Simulation summary

gaseous MnCp(C2Me2)(CO), name: (2-butyne)(carbonyl)(cyclopentadienyl)manganese
functional: ωB97M-V//ωB97X-D3(BJ)
remark: a ground state's spin is unsure; spin-contaminated
Mn 3d character of the excess-electron orbital in the relaxed anion: 47 %
C 2p character of the excess-electron orbital in the relaxed anion: 34 %
O 2p character of the excess-electron orbital in the relaxed anion: 16 %
RMS radius of the excess-electron orbital in the relaxed anion: 1.6 Å